Task: estimate the r²SCAN result for Ta [Im$\bar{3}$m] (in shear on (110) along [1-10], other stresses relaxed).
Answer: minimum Ta–Ta distance at maximum stress among atoms that are neighbors in the unstrained crystal 2.86 Å and length of the longest original Ta–Ta bond at the stress maximum 3.48 Å